| Crystal | Symmetry | System | Functional | Remark | Result |
|---|---|---|---|---|---|
| MoBr3 | Pmmn | I substituting for Br (site 1 of 4), 1 in 24 | DFT-r2SCAN | - | net spin moment of the cell 0.000 μB; largest spin moment on one atom 2.054 μB |
| PdAu6Sn | P-6m2 | neutral Pd_Au (site 2 of 2), 24-atom cell, from the pure elements | DFT-PBEsol | - | formation energy -0.38 eV |
| Pb6S2Te3Se | Cm | - | vdW-DF-cx | doubtful | electron effective mass 0.13 m_e |
| Mn2ZnO6 | P-31m | neutral Cu interstitial, 27-atom cell | DFT-PBEsol | doubtful | density of states within about 0.4 eV of the Fermi level 0.376 states/eV per atom; spin polarisation near the Fermi level 83.65 %; net spin moment of the cell 13 μB; largest spin moment on one atom 2.218 μB |
| Mn3Cu4Ge2 | P-62m | Si substituting for Ge, 1 in 6 | DFT-r2SCAN | - | density of states within about 0.4 eV of the Fermi level 0.331 states/eV per atom; spin polarisation near the Fermi level -16.59 %; net spin moment of the cell 31.86 μB; largest spin moment on one atom 3.712 μB |
| (001)-oriented ScGa2AlO6 surface | C2/c | 5.2 Å film | DFT (LDA) | doubtful: it includes the strain energy of another functional's geometry | surface energy 1.41 J/m2 |
| HfPdGe | P6_3mc | neutral Pd_Ge, 36-atom cell | DFT-HSE06 | - | density of states within about 0.4 eV of the Fermi level 0.239 states/eV per atom |
| In7As5Sb2 | Immm | neutral Vac_In (site 2 of 4), 28-atom cell, from the pure elements | DFT-r2SCAN | - | formation energy 1.84 eV |
| SrCuAl2 | R-3m | - | DFT (LDA) | - | density of states within about 0.4 eV of the Fermi level 0.581 states/eV per atom |
| (100)-oriented FrLiPo surface | P4/nmm | 10.3 Å film | HSE12s+SOC | doubtful: it includes the strain energy of another functional's geometry | surface energy 0.21 J/m2 |
| (100)-oriented alpha-Sr2VO4 surface | I4/mmm | 7.6 Å film | HSE12s | - | ionization potential 3.39 eV |
| Ba2Ag2Cu2Se3S | Cm | - | DFT-HSE06 | - | volume 24.1 Å³/atom |
| Rh2AgZn3 | P4/mmm | neutral Ag_Rh, 24-atom cell | HISS | - | density of states within about 0.4 eV of the Fermi level 0.182 states/eV per atom |
| BiCo2F9 | P321 | O_F (next to 1 Co), 1 in 27 | r²SCAN+rVV10 | not the ground state; doubtful: the cells may differ in a second way, such as a distortion that only some of them made, so their differences needn't come from the stated change | density of states within about 0.4 eV of the Fermi level 0.070 states/eV per atom; spin polarisation near the Fermi level -75.42 % |
| Ni2Al2Se5 | P-3m1 | two-dimensional crystal, 1 layer | DFT-r2SCAN | not the ground state; doubtful | work function 3.87 eV |
| V5Rh4Pd | P4/mmm | Ni_Rh (site 1 of 2), 12.5% Ni | OFR2 | - | density of states within about 0.4 eV of the Fermi level 1.035 states/eV per atom |
| Zr3Ni8Al | Cm | neutral Vac_Zr (next to 3 Al, 12 Ni and 1 Zr), 36-atom cell, from the pure elements | DFT-r2SCAN | - | formation energy 1.97 eV |
| PtSn2V2Se10 | Cm | two-dimensional crystal, 1 layer | r²SCAN+rVV10 | not the ground state | magnetic moment 0.18 μB/atom |
| SnHg3S4 | I-42m | - | DFT-HSE06 | - | formation energy -0.16 eV/atom |
| Y3NiIn5 | P31m | neutral Vac_In (12-fold site), 27-atom cell | DFT-r2SCAN | - | density of states within about 0.4 eV of the Fermi level 0.412 states/eV per atom |
| SiTeI | C2/m | - | HSE06+D3(BJ) | doubtful: differences from other cells or methods may come from unequal k-meshes, smearings or other settings | theoretical widest gap near the Fermi level 1.790 eV; theoretical gap between filled and empty levels 1.790 eV |
| ordered ZnP0.5Sb1.5 | Cmc2_1 | - | DFT-r2SCAN | - | formation energy 0.02 eV/atom |
| Bi4SnSiO10 | Cm | - | SevenNet-0+D3(BJ) (machine-learned potential) | - | shear modulus (Hill average) 36.74 GPa; Young's modulus (Hill average) 91.79 GPa; highest zone-centre vibration of the computed cell 883.8 cm⁻¹; Poisson's ratio (Hill average) 0.249; longitudinal speed of sound in a polycrystal 3.710 km/s; transverse speed of sound in a polycrystal 2.144 km/s |
| In5Ga3Te4Se4 | Cm | - | HSE06+D3(BJ) | - | theoretical widest gap near the Fermi level 0.921 eV; theoretical gap between filled and empty levels 0.921 eV |